Al₁₀As₁₀GaInSb₂ in Fmm2 / r²SCAN / mass density 4.125 g cm⁻³ / mean nearest-neighbour distance 2.489 Å / unit-cell edge length a 8.191 Å / unit cell dimension b 8.202 Å / c lattice constant 34.68 Å / mean separation ⟨d⟩ between indium and its 4 closest neighbors 2.677 Å
AuC₂Co₂La₄Pd in I4/mmm / r²SCAN / mass density 8.048 g cm⁻³ / mean nearest-neighbour distance 2.437 Å / unit-cell edge length a 7.562 Å / c lattice constant 7.222 Å / mean separation ⟨d⟩ between palladium and its 22 closest neighbors 3.713 Å / mean separation ⟨d⟩ between gold and its 22 closest neighbors 3.713 Å
AgGaHg₂S₃Se in Cm / r²SCAN / mass density 6.370 g cm⁻³ / mean nearest-neighbour distance 2.404 Å / unit-cell edge length a 8.369 Å / unit cell dimension b 8.326 Å / c lattice constant 6.991 Å / β (conventional cell) 126.2 deg
BaCaO₆SrTc in I4̄ / PBEsol / mass density 5.513 g cm⁻³ / mean nearest-neighbour distance 2.090 Å / mean separation ⟨d⟩ between barium and its 12 closest neighbors 2.921 Å / mean separation ⟨d⟩ between strontium and its 12 closest neighbors 2.914 Å
CoFe₂Ni₄Pt₅ in P1 / r²SCAN / mass density 14.60 g cm⁻³ / mean nearest-neighbour distance 2.517 Å / unit-cell edge length a 5.368 Å / unit cell dimension b 5.866 Å / c lattice constant 5.899 Å / mean separation ⟨d⟩ between platinum and its 12 closest neighbors 2.672 Å
Fe₆NbTa in P4/mmm / PBEsol / mass density 10.62 g cm⁻³ / mean nearest-neighbour distance 2.561 Å / mean separation ⟨d⟩ between niobium and its 12 closest neighbors 2.562 Å / mean separation ⟨d⟩ between tantalum and its 12 closest neighbors 2.563 Å
Cu₁₆Ga₄Gd₃Sc in P4̄3m / PBEsol / mass density 8.800 g cm⁻³ / mean nearest-neighbour distance 2.568 Å / unit-cell edge length a 6.993 Å / mean separation ⟨d⟩ between gadolinium and its 16 closest neighbors 2.951 Å / mean separation ⟨d⟩ between scandium and its 16 closest neighbors 2.877 Å
NbS₄Ta in I4₁md / r²SCAN / mass density 5.483 g cm⁻³ / mean nearest-neighbour distance 2.415 Å / unit-cell edge length a 8.512 Å / c lattice constant 6.723 Å / mean separation ⟨d⟩ between niobium and its 6 closest neighbors 2.457 Å / mean separation ⟨d⟩ between tantalum and its 6 closest neighbors 2.447 Å
Ga8AsN7 in Fm-3m / r²SCAN / mass density 7.135 g cm⁻³ / mean nearest-neighbour distance 2.155 Å / unit-cell edge length a 8.795 Å / mean separation ⟨d⟩ between nitrogen and its 6 closest neighbors 2.184 Å / mean separation ⟨d⟩ between arsenic and its 6 closest neighbors 2.314 Å
In5GaAsPSb4 in Cm / r²SCAN / mass density 5.468 g cm⁻³ / mean nearest-neighbour distance 2.646 Å / unit-cell edge length a 19.35 Å / unit cell dimension b 4.462 Å / c lattice constant 8.939 Å / β (conventional cell) 103.3 deg
Nb2NiPtSi4 in P-4m2 / r²SCAN / mass density 7.921 g cm⁻³ / mean nearest-neighbour distance 2.513 Å / mean separation ⟨d⟩ between nickel and its 8 closest neighbors 2.482 Å / mean separation ⟨d⟩ between platinum and its 8 closest neighbors 2.482 Å
BaIrOPtS₅ in P1 / r²SCAN / mass density 5.741 g cm⁻³ / mean nearest-neighbour distance 2.241 Å / unit-cell edge length a 5.735 Å / unit cell dimension b 5.742 Å / c lattice constant 6.737 Å / mean separation ⟨d⟩ between oxygen and its 2 closest neighbors 2.030 Å
AsMo₂P₂ in Cm / r²SCAN / mass density 6.787 g cm⁻³ / mean nearest-neighbour distance 2.417 Å / unit-cell edge length a 12.86 Å / unit cell dimension b 3.228 Å / c lattice constant 9.441 Å / β (conventional cell) 124.9 deg
MoO₄Zn in C2/c / PBEsol / mass density 5.509 g cm⁻³ / mean nearest-neighbour distance 1.831 Å / unit-cell edge length a 10.85 Å / unit cell dimension b 5.773 Å / c lattice constant 4.821 Å / β (conventional cell) 115.9 deg; vs experiment: MoO4Zn (P-1): density = 4.34 g/cm³
Bi₄Sc₄Se₃Te in I4mm / r²SCAN / mass density 7.426 g cm⁻³ / mean nearest-neighbour distance 2.832 Å / unit-cell edge length a 5.989 Å / c lattice constant 17.21 Å / mean separation ⟨d⟩ between tellurium and its 5 closest neighbors 3.023 Å / mean separation ⟨d⟩ between selenium and its 5 closest neighbors 2.993 Å
Al5P3Sb2 in Imm2 / r²SCAN / mass density 3.301 g cm⁻³ / mean nearest-neighbour distance 2.424 Å / unit-cell edge length a 4.061 Å / unit cell dimension b 20.44 Å / c lattice constant 5.712 Å / mean separation ⟨d⟩ between aluminum and its 4 closest neighbors 2.495 Å
Pt2Se3S in P2/m / HSE06+D3 / mass density 8.690 g cm⁻³ / mean nearest-neighbour distance 2.437 Å / unit-cell edge length a 6.324 Å / unit cell dimension b 3.651 Å / c lattice constant 11.12 Å / β (conventional cell) 101.1 deg
As₃Hf₈Ni₄P in Cm / r²SCAN / mass density 11.85 g cm⁻³ / mean nearest-neighbour distance 2.507 Å / unit-cell edge length a 10.46 Å / unit cell dimension b 7.262 Å / c lattice constant 7.591 Å / β (conventional cell) 111.2 deg
AlGaPd₄S₆ in P1 / r²SCAN / mass density 5.146 g cm⁻³ / mean nearest-neighbour distance 2.265 Å / unit-cell edge length a 6.453 Å / unit cell dimension b 6.515 Å / c lattice constant 6.639 Å / mean separation ⟨d⟩ between gallium and its 4 closest neighbors 2.313 Å
MnV5B8 in C2 / r²SCAN / mass density 5.600 g cm⁻³ / mean nearest-neighbour distance 1.947 Å / unit-cell edge length a 4.231 Å / unit cell dimension b 13.13 Å / c lattice constant 4.230 Å / β (conventional cell) 91.20 deg
CaGe₄MgO₁₀ in Pmc2₁ / r²SCAN / mass density 5.085 g cm⁻³ / mean nearest-neighbour distance 1.888 Å / unit-cell edge length a 5.676 Å / unit cell dimension b 7.334 Å / c lattice constant 8.078 Å / mean separation ⟨d⟩ between calcium and its 8 closest neighbors 2.415 Å
Bi₂Hf₃Pd₃Sb in P6̄ / r²SCAN / mass density 12.57 g cm⁻³ / mean nearest-neighbour distance 2.743 Å / unit-cell edge length a 7.123 Å / c lattice constant 4.193 Å / mean separation ⟨d⟩ between antimony and its 9 closest neighbors 2.818 Å / mean separation ⟨d⟩ between bismuth and its 9 closest neighbors 2.909 Å
Co6Al3Ga5 in Pm / r²SCAN / mass density 7.325 g cm⁻³ / mean nearest-neighbour distance 2.401 Å / unit-cell edge length a 6.805 Å / unit cell dimension b 4.001 Å / c lattice constant 6.935 Å / β (conventional cell) 109.9 deg
Br₃IK₂Pt in Amm2 / PBEsol / mass density 4.356 g cm⁻³ / mean nearest-neighbour distance 2.722 Å / unit-cell edge length a 4.409 Å / unit cell dimension b 10.92 Å / c lattice constant 10.13 Å / nearest-neighbor distance averaged over Br atoms 2.444 Å
Al₂AsIn₄P₂Sb₃ in Pm / r²SCAN / mass density 4.901 g cm⁻³ / mean nearest-neighbour distance 2.555 Å / unit-cell edge length a 7.494 Å / unit cell dimension b 4.331 Å / c lattice constant 10.60 Å / β (conventional cell) 90.19 deg
Sr6AgPt in R-3 / r²SCAN / mass density 3.799 g cm⁻³ / mean nearest-neighbour distance 3.024 Å / mean separation ⟨d⟩ between platinum and its 6 closest neighbors 3.000 Å / mean separation ⟨d⟩ between silver and its 6 closest neighbors 3.192 Å
Ba3SrIr2O8 in Amm2 / r²SCAN / mass density 7.963 g cm⁻³ / mean nearest-neighbour distance 2.195 Å / unit-cell edge length a 5.659 Å / unit cell dimension b 5.659 Å / c lattice constant 13.18 Å / mean separation ⟨d⟩ between barium and its 9 closest neighbors 2.797 Å
BiO₂S₃SbSr₂ in Cm / HSE06 / mass density 5.216 g cm⁻³ / mean nearest-neighbour distance 2.357 Å / unit-cell edge length a 13.09 Å / unit cell dimension b 3.932 Å / c lattice constant 9.540 Å / β (conventional cell) 124.7 deg
Lu8O8H3F5 in R3m / HSE06 / mass density 9.120 g cm⁻³ / mean nearest-neighbour distance 2.249 Å / unit-cell edge length a 7.435 Å / c lattice constant 18.55 Å / mean separation ⟨d⟩ between fluorine and its 10 closest neighbors 2.516 Å / mean separation ⟨d⟩ between hydrogen and its 10 closest neighbors 2.496 Å
NbSi₄Ti₄V in P4/m / r²SCAN / mass density 4.979 g cm⁻³ / mean nearest-neighbour distance 2.481 Å / unit-cell edge length a 6.582 Å / c lattice constant 3.446 Å / mean separation ⟨d⟩ between niobium and its 4 closest neighbors 2.627 Å / mean separation ⟨d⟩ between vanadium and its 4 closest neighbors 2.557 Å
BMg₂Pd₅Pt in I4mm / r²SCAN / mass density 9.961 g cm⁻³ / mean nearest-neighbour distance 2.241 Å / unit-cell edge length a 5.714 Å / c lattice constant 8.033 Å / nearest-neighbor distance averaged over Pt atoms 2.051 Å / nearest-neighbor distance averaged over Pd atoms 2.074 Å
Al8As3PSb4 in C2 / HSE06 / mass density 3.896 g cm⁻³ / mean nearest-neighbour distance 2.493 Å / unit-cell edge length a 8.343 Å / unit cell dimension b 11.74 Å / c lattice constant 8.344 Å / β (conventional cell) 90.00 deg